Simulation summary

Within r2SCAN+D3(BJ), carbon at the nitrogen position (next to 2 Ge and 2 Hf) in Ge3 Hf3 N8 [Imm2, #44] (1 in every 16 substituted) is found to have a total spin magnetic moment of the cell of 1 μB and a largest local magnetic moment (spin contribution) of 0.390 μB.
Within DFT-PBEsol, neutral interstitial phosphorus in CuPt-ordered InP0.5As0.5 (28-atom simulation cell) is found to have a total spin magnetic moment of the cell of 0.926 μB and a largest local magnetic moment (spin contribution) of 0.138 μB.
Within DFT (LDA), a neutral indium vacancy defect (next to 1 Ga and 3 Se) in ordered In0.5Ga0.5S0.375Se0.625 [Pm, #6] (32-atom simulation cell) (remark: doubtful) is found to have a total spin magnetic moment of the cell of 0.379 μB and a largest local magnetic moment (spin contribution) of 0.059 μB.
Within DFT-PBEsol, carbon at the nitrogen position (site 2 of 8) in ordered Ga0.875Al0.125N [Cm, #8] (12.5% C-doped) (remark: doubtful) is found to have a total spin magnetic moment of the cell of 0.137 μB and a largest local magnetic moment (spin contribution) of 0.052 μB.
As substituting for Te in Ga2TeSe [P-6m2] (1 in 8) was studied in PBE+D3(BJ) (remark: doubtful: the moment doesn't fit the electron count, so bands are partly filled on this k-mesh), where its total spin magnetic moment of the cell equals 0.773 μB and its largest local magnetic moment (spin contribution) equals 0.055 μB.
Within revPBE+D3(BJ), a neutral phosphorus vacancy defect (site 2 of 3) in Al1 In5 P6 [P-4m2, #115] (24-atom simulation cell) (remark: doubtful: the moment doesn't fit the electron count, so bands are partly filled on this k-mesh) is found to have a total spin magnetic moment of the cell of 0.852 μB and a largest local magnetic moment (spin contribution) of 0.041 μB.
Nitrogen at the oxygen position (site 1 of 3) in ordered Hf0.25Ti0.75O2 [C222, #21] (1 in every 24 substituted) was studied in DFT-PBEsol, where its total spin magnetic moment of the cell equals 1 μB.
Within PBE+U, Bi substituting for Ti (site 2 of 2) in SrPbTi2O6 [P4mm] (25% Bi) (remark: doubtful: the moment doesn't fit the electron count, so bands are partly filled on this k-mesh) is found to have a total spin magnetic moment of the cell of 0.641 μB and a largest local magnetic moment (spin contribution) of 0.137 μB.
Within PBE+D3(BJ), Ba substituting for Rb in RbCl [R-3m] (under +1% of biaxial strain in the (111) plane, 12.5% Ba) (remark: doubtful: the moment doesn't fit the electron count, so bands are partly filled on this k-mesh) is found to have a total spin magnetic moment of the cell of 0.603 μB and a largest local magnetic moment (spin contribution) of 0.076 μB.
Vanadium at the molybdenum position in a sheet of ordered W0.5Mo0.5STe (+2.4% in-plane biaxial strain, 16.7% V doping) was studied in DFT (LDA) (remark: doubtful: the moment doesn't fit the electron count, so bands are partly filled on this k-mesh), where its total spin magnetic moment of the cell equals 0.531 μB and its largest local magnetic moment (spin contribution) equals 0.178 μB.
Aluminum at the silicon position in β-trisilicon tetranitride (1 in every 12 substituted) was studied in DFT-PBEsol (remark: doubtful: the moment doesn't fit the electron count, so bands are partly filled on this k-mesh), where its total spin magnetic moment of the cell equals 0.851 μB and its largest local magnetic moment (spin contribution) equals 0.145 μB.
Within rSCAN, Se substituting for As (next to 6 Ba and 3 Na) in NaLiBa2As2 [P-62m] (1 in 12) (remark: doubtful: the moment doesn't fit the electron count, so bands are partly filled on this k-mesh) is found to have a total spin magnetic moment of the cell of 0.776 μB and a largest local magnetic moment (spin contribution) of 0.024 μB.
Within PBE+D3(BJ), a neutral aluminum vacancy defect in aluminium antimonide (AlSb) [F-43m, #216] (32-atom simulation cell) (remark: doubtful: the moment doesn't fit the electron count, so bands are partly filled on this k-mesh) is found to have a total spin magnetic moment of the cell of 1.864 μB and a largest local magnetic moment (spin contribution) of 0.248 μB.
Within DFT-PBEsol, Sn substituting for Sc in Sc2O2S [P63/mmc] (1 in 12) (remark: doubtful) is found to have a total spin magnetic moment of the cell of 0.095 μB and a largest local magnetic moment (spin contribution) of 0.030 μB.
Within DFT-PBE, antimony at the tellurium position (site 4 of 5) in ordered W0.5Mo0.5Te1.25S0.25Se0.5 [Cm, #8] (1 in every 10 substituted) (remark: doubtful) is found to have a total spin magnetic moment of the cell of 0.123 μB and a largest local magnetic moment (spin contribution) of 0.030 μB.
Within DFT-PBEsol, indium at the cadmium position in zinc-blende cadmium(II) telluride [F-43m, #216] (1 in every 16 substituted) (remark: doubtful) is found to have a total spin magnetic moment of the cell of 0.499 μB and a largest local magnetic moment (spin contribution) of 0.103 μB.
Chlorine at the oxygen position (site 3 of 10) in O5 Sc1 Si1 Y1 [C2, #5] (1 in every 20 substituted) was studied in DFT-r2SCAN, where its total spin magnetic moment of the cell equals 1 μB and its largest local magnetic moment (spin contribution) equals 0.275 μB.
A neutral Rb vacancy in rock-salt RbBr [Fm-3m] (32-atom cell) was studied in DFT-PBEsol (remark: doubtful), where its total spin magnetic moment of the cell equals 0.983 μB.
Within PBE+D4, a neutral iodine vacancy defect (2-fold site) in Au1 I4 Li1 [P2_1/c, #14] (24-atom simulation cell) is found to have a total spin magnetic moment of the cell of 1 μB and a largest local magnetic moment (spin contribution) of 0.344 μB.
Within DFT-PBE, Sb substituting for Ge (site 2 of 2) in Ge3SiO8 [C2] (1 in 6) is found to have a total spin magnetic moment of the cell of 1 μB and a largest local magnetic moment (spin contribution) of 0.475 μB.
Indium at the zinc position in ordered ZnTe0.25Se0.75 [P-43m, #215] (1 in every 16 substituted) was studied in DFT-PBE (remark: doubtful), where its total spin magnetic moment of the cell equals 0.923 μB.
Indium at the titanium position (site 1 of 2) in ordered Hf0.25Zr0.25Ti0.5O2 [Pmm2, #25] (1 in every 4 substituted) was studied in DFT-PBE, where its total spin magnetic moment of the cell equals 1 μB and its largest local magnetic moment (spin contribution) equals 0.451 μB.
A neutral zinc vacancy defect (site 3 of 5) in Mg2 O7 Zn5 [R3m, #160] (42-atom simulation cell) was studied in DFT-PBE, where its total spin magnetic moment of the cell equals 1.918 μB and its largest local magnetic moment (spin contribution) equals 0.333 μB.
A neutral oxygen vacancy defect (3-fold site) in magnesium metavanadate (MgV2O6) [C2/m, #12] (27-atom simulation cell) was studied in DFT-r2SCAN, where its total spin magnetic moment of the cell equals 2 μB and its largest local magnetic moment (spin contribution) equals 1.530 μB.
Within PBE+D3(BJ), gold at the zinc position in ordered Mg0.5Zn0.5GeO3 [R3, #146] (1 in every 4 substituted) is found to have a total spin magnetic moment of the cell of 1 μB and a largest local magnetic moment (spin contribution) of 0.488 μB.
A neutral zirconium vacancy defect in ordered Hf0.5Zr0.5O2 [P-4m2, #115] (48-atom simulation cell) was studied in DFT-PBEsol, where its total spin magnetic moment of the cell equals 4 μB and its largest local magnetic moment (spin contribution) equals 0.510 μB.
Within LDA (VWN), Fe substituting for Mn in MnS [R-3m] (1 in 14) is found to have a total spin magnetic moment of the cell of 1 μB and a largest local magnetic moment (spin contribution) of 4.074 μB.
Manganese at the copper position (site 2 of 2) in kesterite copper zinc tin sulphide (biaxial ε∥ = -0.8% on (001), 25% Mn) was studied in DFT-PBE (remark: doubtful: the moment doesn't fit the electron count, so bands are partly filled on this k-mesh), where its total spin magnetic moment of the cell equals 4.173 μB and its largest local magnetic moment (spin contribution) equals 4.118 μB.
N substituting for O in anti-CdCl2-type Cs2O [R-3m] (8.33% N) was studied in DFT-PBEsol, where its total spin magnetic moment of the cell equals 0.999 μB and its largest local magnetic moment (spin contribution) equals 0.595 μB.
Within DFT-r2SCAN, gallium at the tungsten position in 2H-tungsten(IV) sulfide [P6_3/mmc, #194] (doped at 1 in 8, biaxially strained by +4.5% in the (0001) plane) (remark: doubtful) is found to have a total spin magnetic moment of the cell of 0.188 μB and a largest local magnetic moment (spin contribution) of 0.046 μB.
A neutral nitrogen vacancy defect (5-fold site) in N3 Na1 Si2 [Cm, #8] (36-atom simulation cell) was studied in DFT-r2SCAN, where its total spin magnetic moment of the cell equals 1 μB and its largest local magnetic moment (spin contribution) equals 0.184 μB.
Within DFT-PBEsol, a neutral silicon vacancy defect (site 2 of 5) in 15R-carborundum [R3m, #160] (70-atom simulation cell) is found to have a total spin magnetic moment of the cell of 2 μB and a largest local magnetic moment (spin contribution) of 0.330 μB.